DFT (PBEsol) run on monoclinic TaTi2W5 (C2/m), (001)-plane biaxial strain: +1.5% finished: min. optical phonon freq. at Γ (imag. as negative) = 125.5 cm⁻¹
r2SCAN meta-GGA run on monoclinic CdF2H2MgO2 (Pm) finished: min. optical phonon freq. at Γ (imag. as negative) = 109.9 cm⁻¹, average high-frequency dielectric constant = 2.582, directionally averaged long-wavelength refractive index = 1.607
r2SCAN+D3(BJ) run on monoclinic HfS3 (P2_1/m), strained +5.4% in shear between [100] and [010] finished: min. optical phonon freq. at Γ (imag. as negative) = 71.60 cm⁻¹
r2SCAN meta-GGA run on orthorhombic AuKO2 (Cmcm) finished: min. optical phonon freq. at Γ (imag. as negative) = 80.83 cm⁻¹, average lattice thermal conductivity at room temperature = 5.636 W m-1 K-1, directionally averaged lattice thermal conductivity at room temperature without isotope scattering = 5.650 W m-1 K-1